First-principles data

When Zr2Pd2Zn3 (space group C2/m) is calculated with DFT-r2SCAN, the formation energy from the elements is -0.5 eV/atom.
When La$_3$PtIn$_3$Ge$_2$ (space group P-62m) is calculated with DFT-r2SCAN, the formation energy from the elements is -0.9 eV/atom.
When Cu$_7$Cd$_4$As (space group Pnnm) is calculated with DFT-r2SCAN, the formation energy from the elements is 0.0 eV/atom.
We ran r²SCAN+U+rVV10 on Rb$_4$NiSbCl$_{12}$ (space group Cmmm) and found that its formation energy from the elements is -1.5 eV/atom.